crystal, space group, case, theory, magnetization M [μ_B/atom]
VAg3, Pm-3m, -, PBEsol, 0.86
AlB2-type CrB2, -, +2.25% biaxial strain in the (11-20) plane, vdW-DF2, 0.58
LaCo2SbAs, Fmm2, -, r2SCAN+rVV10, 0.38
PdPtNi8, P4/m, -, r²SCAN, 0.68